Simulation summary

compound, space group, case, theory, result, experimental value
Ge2Nb2NiPt, "P21/c, #14", periodic 2/2 multilayer, r2SCAN meta-GGA, enthalpy of formation -0.6 eV atom⁻¹, -
Pd3Sn, "Pmmn, #59", -, optB88-vdW, N(E) within ~0.4 eV of E_F 0.406 states/eV per atom, -
Ge2NdPt2, "I4/mmm, #139", -, mBEEF, average volume per atom 19 Å³ per atom, -
CuSiZr, "Pnma, #62", -, GGA-PBEsol, calculated energy band gap 0.0 eV, -
Co2GeY, "Cmcm, #63", -, SevenNet-0 (machine-learned potential), average volume per atom 16 Å³ per atom, -
ordered MnFe2Si0.5Ge0.5, "P4/mmm, #123", periodic 1/1 multilayer, GGA-PBEsol, average volume per atom 11 Å³ per atom, -
CMoNNb, "P-6m2, #187", periodic 4/4 multilayer, PET-OMat-S (machine-learned potential), isotropic shear modulus μ (Hill approximation) 196.1 GPa; modulus of elasticity (Hill average) 488.0 GPa; Poisson's ratio (Hill) 0.244; longitudinal wave speed c_L in a polycrystal 8.397 km/s; polycrystalline shear wave velocity 4.883 km/s; Debye temperature from elastic constants 728.6 K, -
anatase-type O2Sn, -, -, GGA-PBEsol, static relative permittivity 10, "O2Sn (cassiterite, P42/mnm): static permittivity 14 (natural mineral, dielectric-liquid separation method)"